ωB97M-V//ωB97X-D3(BJ) gives gaseous Mg(vinyl)Cl (name: chloro(vinyl)magnesium) a contribution of magnesium 3s atomic orbitals to the molecular orbital holding the excess electron in the relaxed anion of 54 %, a contribution of carbon 2p atomic orbitals to the molecular orbital holding the excess electron in the relaxed anion of 7 %, a contribution of carbon 2s atomic orbitals to the molecular orbital holding the excess electron in the relaxed anion of 4 %, a contribution of chlorine 3p atomic orbitals to the molecular orbital holding the excess electron in the relaxed anion of 4 %, a fraction of the relaxed anion's excess-electron orbital outside the occupied free-atom shells of 29 % and a r_rms (added-electron orbital, anion at its optimized geometry) of 2.5 Å.

ωB97M-V//ωB97X-D3(BJ) predicts that gaseous MgEt2 (name: diethylmagnesium) has a contribution of magnesium 3s atomic orbitals to the molecular orbital holding the excess electron in the relaxed anion of 40 %, a contribution of carbon 2p atomic orbitals to the molecular orbital holding the excess electron in the relaxed anion of 11 %, a contribution of carbon 2s atomic orbitals to the molecular orbital holding the excess electron in the relaxed anion of 6 %, a fraction of the relaxed anion's excess-electron orbital outside the occupied free-atom shells of 43 % and a r_rms (added-electron orbital, anion at its optimized geometry) of 3.2 Å.

ωB97M-V//ωB97X-D3(BJ) gives gaseous Mg(NH2)(NEtMe) (name: amido(ethylmethylamido)magnesium) a contribution of magnesium 3s atomic orbitals to the molecular orbital holding the excess electron in the relaxed anion of 52 %, a contribution of nitrogen 2s atomic orbitals to the molecular orbital holding the excess electron in the relaxed anion of 6 %, a contribution of nitrogen 2p atomic orbitals to the molecular orbital holding the excess electron in the relaxed anion of 5 %, a fraction of the relaxed anion's excess-electron orbital outside the occupied free-atom shells of 36 % and a r_rms (added-electron orbital, anion at its optimized geometry) of 2.7 Å.

ωB97M-V//ωB97X-D3(BJ) gives gaseous Mg(NH2)(NEt2) (name: amido(diethylamido)magnesium) a contribution of magnesium 3s atomic orbitals to the molecular orbital holding the excess electron in the relaxed anion of 51 %, a contribution of nitrogen 2s atomic orbitals to the molecular orbital holding the excess electron in the relaxed anion of 5 %, a contribution of nitrogen 2p atomic orbitals to the molecular orbital holding the excess electron in the relaxed anion of 5 %, a fraction of the relaxed anion's excess-electron orbital outside the occupied free-atom shells of 36 % and a r_rms (added-electron orbital, anion at its optimized geometry) of 2.7 Å.

ωB97M-V//ωB97X-D3(BJ) predicts that gaseous MgH(NEtMe) (name: (ethylmethylamido)hydridomagnesium) has a contribution of magnesium 3s atomic orbitals to the molecular orbital holding the excess electron in the relaxed anion of 42 %, a contribution of hydrogen 1s atomic orbitals to the molecular orbital holding the excess electron in the relaxed anion of 14 %, a fraction of the relaxed anion's excess-electron orbital outside the occupied free-atom shells of 40 % and a r_rms (added-electron orbital, anion at its optimized geometry) of 2.7 Å.

ωB97M-V//ωB97X-D3(BJ) gives gaseous MgH(NH2) (name: amidohydridomagnesium) (remark: the ion is at best metastable) a contribution of magnesium 3s atomic orbitals to the molecular orbital holding the excess electron in the relaxed anion of 40 %, a contribution of hydrogen 1s atomic orbitals to the molecular orbital holding the excess electron in the relaxed anion of 13 %, a fraction of the relaxed anion's excess-electron orbital outside the occupied free-atom shells of 44 % and a r_rms (added-electron orbital, anion at its optimized geometry) of 2.8 Å.

ωB97M-V//ωB97X-D3(BJ) predicts that gaseous Mg(OH)(OEt) (name: ethoxo(hydroxo)magnesium) has a contribution of magnesium 3s atomic orbitals to the molecular orbital holding the excess electron in the relaxed anion of 58 %, a contribution of oxygen 2p atomic orbitals to the molecular orbital holding the excess electron in the relaxed anion of 6 %, a fraction of the relaxed anion's excess-electron orbital outside the occupied free-atom shells of 32 % and a r_rms (added-electron orbital, anion at its optimized geometry) of 2.6 Å.

ωB97M-V//ωB97X-D3(BJ) gives gaseous MgCl(OSiMe3) (name: chloro(trimethylsiloxo)magnesium) a contribution of magnesium 3s atomic orbitals to the molecular orbital holding the excess electron in the relaxed anion of 64 %, a contribution of chlorine 3p atomic orbitals to the molecular orbital holding the excess electron in the relaxed anion of 6 %, a fraction of the relaxed anion's excess-electron orbital outside the occupied free-atom shells of 24 % and a r_rms (added-electron orbital, anion at its optimized geometry) of 2.3 Å.